Simulation summary

Q: What does optB88-vdW//rev-vdW-DF2 give for H adatom on Rh(211) precovered with 7.5 CH3 per nm² (slab cell with a surface area of 1.07 nm²) (remark: the same calculation in rev-vdW-DF2 missed its lab check on clean surfaces)?
A: The formation energy (against H2(g)) is -0.29 eV and the change in adsorption energy from the clean surface (positive if weaker) is 0.23 eV.

Q: What does HSE give for a missing O atom near the interface of SiO2 on a relaxed Si0.25Ge0.75(001) substrate (1.5 Å from interface 1 on the amorphous SiO2 side, site bound to 2 Si, Fermi energy at the Si0.25Ge0.75 valence band edge, chemical potential from molecular O2) (remark: one site in one model; not converged with the cell's size; not checked against measurements)?
A: The formation energy (charge +2) is 6.94 eV.

Q: What does HSE give for interstitial H near the interface of GeO2 on Ge(001) (0.3 Å into the amorphous GeO2 from interface 2, bonded to 1 O at charge +1, bonded to 1 Ge at charge -1, Fermi level at the VBM of Ge, against H2 molecules) (remark: one site in one model; not checked against measurements)?
A: The formation energy (charge +1) is -0.40 eV.

Q: What does r²SCAN+rVV10//rev-vdW-DF2 give for Ni(EtCp) adsorbed on Ni/Si-terminated NiSi(111) precovered with 1.3 (EtCp) per nm² (1.54 nm² cell) (remark: the same calculation in rev-vdW-DF2 missed its lab check on clean surfaces)?
A: The formation energy (against Ni(s), CH4(g) and H2(g)) is 6.01 eV.

Q: What does rev-vdW-DF2 give for atomic H adsorbed on Al/Ni-terminated NiAl(110) precovered with 3.2 CH2CHCH2 per nm² (slab cell with a surface area of 0.94 nm²) (remark: this method missed its lab check on clean surfaces; the layer rearranges into a lower form than its reference)?
A: The formation energy (against H2(g)) is -0.39 eV and the change in adsorption energy from the clean surface (positive if weaker) is -0.08 eV.

Q: What does HISS give for V_O near the SiO2/polar-face 4H-SiC interface (model 3) (distance 3.1 Å into a-SiO2 from interface 2 with C-face 4H-SiC (000-1), site with 2 nearest-neighbour Si, EF at 4H-SiC VBM, referenced to O2 molecules) (remark: one site in one model; not checked against measurements)?
A: The formation energy (charge 0) is 5.56 eV.

Task: estimate the HSE06 (relaxed in HSE06) result for an interstitial O2 molecule in amorphous In-Ga-Zn oxide (In:Ga:Zn = 2:1:3) (adjacent to a void, where the 0 charge state is a spin-triplet O2 molecule with one O coordinated to no cation and the other to Zn at 2.39 Å, Fermi energy at the conduction band edge, with respect to gaseous O2) (remark: a learned potential made the glass; not checked against measurements, and a related check on crystals missed; without dispersion; one site in one model; includes a lasting rearrangement of the glass).
Answer: formation energy (charge 0) 1.57 eV

Task: estimate the r²SCAN result for interstitial B atom in the vicinity of the a-Al2O3/a-InGaZn4O7 interface (1.2 Å into the amorphous InGaZn4O7 from interface 1, bonded to 3 O at charge +3, bonded to 3 O at charge +1, Fermi level at the VBM of amorphous InGaZn4O7, against α-rhombohedral B) (remark: one site in one model; includes a wider rearrangement of the stack; not converged with the cell's size; not checked against measurements).
Answer: formation energy (charge +1) -1.60 eV

Q: What does RPBE//rev-vdW-DF2 give for adsorbed CH3CHI on Me-amd-precovered (3.1 nm⁻²) Ru(0001) (1.59 nm² cell, Me-amd: N,N'-dimethylacetamidinate) (remark: the same calculation in rev-vdW-DF2 missed its lab check on clean surfaces)?
A: The formation energy (against CH4(g), HI(g) and H2(g)) is 5.07 eV.

Task: estimate the HISS result for interstitial O near the HfO2/Si(001) interface (0.7 Å into the Si from interface 1, the upper (001) face of Si against HfO2, bonded to 2 Hf + 1 Si at charge 0, bonded to 3 Hf at charge -2, Fermi level at the VBM of Si, against O2 molecules) (remark: one site in one model; the defect moves or rebonds away from this site; not checked against measurements).
Answer: formation energy (charge 0) -4.33 eV

Q: What does r²SCAN+rVV10//rev-vdW-DF2 give for C* on Ir(111) with 5.8 pre-adsorbed O* per nm² (slab cell with a surface area of 1.03 nm²) (remark: the same calculation in rev-vdW-DF2 missed its lab check on clean surfaces)?
A: The formation energy (against CH4(g) and H2(g)) is 1.94 eV and the change in adsorption energy from the clean surface (positive if weaker) is 0.54 eV.

Task: estimate the RPBE//rev-vdW-DF2 result for SiH3SiHSiH3 adsorbed on Si-terminated TaSi2(10-12) precovered with 15.7 F per nm² (1.53 nm² cell) (remark: the same calculation in rev-vdW-DF2 missed its lab check on clean surfaces; the surface itself rearranges; the layer rearranges into a lower form than its reference; the search may have missed a lower arrangement of the layer; may include a further rebuilding of the surface).
Answer: formation energy (against SiH4(g) and H2(g)) 0.86 eV

Task: estimate the optB88-vdW//rev-vdW-DF2 result for BH2(ads) on N(CH3)2-precovered Mo(110) with a N(CH3)2 areal density of 2.7 × 10^14 cm⁻² (slab cell with a surface area of 1.12 nm²) (remark: the same calculation in rev-vdW-DF2 missed its lab check on clean surfaces).
Answer: formation energy (against BH3(g) and H2(g)) -2.38 eV and change in adsorption energy from the clean surface (positive if weaker) -0.07 eV

Q: What does r²SCAN give for interstitial H near the interfaces of the Si(001)/SiO2/Hf0.5Zr0.5O2 stack (0.7 Å into the amorphous SiO2 from interface 2, the first interface of SiO2 with Hf0.5Zr0.5O2, bonded to 1 O at charge +1, bonded to 1 Hf at charge -1, Fermi level at the VBM of Si, against H2 molecules) (remark: one site in one model; not checked against measurements)?
A: The formation energy (charge +1) is -0.12 eV.

Task: estimate the HSE result for the F_O defect in a-In-Zn-O (In/Zn = 1/2) (site: O, original neighbors: Zn 1.92 Å, Zn 1.99 Å, Zn 2.08 Å, In 2.10 Å, Fermi level: CBM, reference states: ½F2 and ½O2) (remark: a learned potential made the glass; not checked against measurements; one site in one model).
Answer: formation energy (charge +1) -1.29 eV

Task: estimate the HISS result for interstitial oxygen close to the interface between Al2SiO5 and GaN(0001) (0.0 Å into the amorphous Al2SiO5 from interface 2, the N face, (000-1), of GaN against Al2SiO5, bonded to 1 Al + 3 Ga at charge +2, bonded to 1 Ga + 2 Si at charge -2, Fermi level at the VBM of GaN, against O2 molecules) (remark: one site in one model; not checked against measurements).
Answer: formation energy (charge 0) -0.57 eV, formation energy (charge -1) 2.76 eV and formation energy (charge -2) 5.40 eV

Q: What does optB88-vdW//rev-vdW-DF2 give for SiH3SiH2 on Si-terminated CoSi2(111) with 9.0 Cl atoms per nm² preadsorbed (slab cell with a surface area of 1.12 nm²) (remark: the same calculation in rev-vdW-DF2 missed its lab check on clean surfaces; the layer rearranges into a higher form than its reference, and a lower one may exist; an adsorbed state may be short-lived; may include a further rebuilding of the surface)?
A: The formation energy (against SiH4(g) and H2(g)) is 0.84 eV.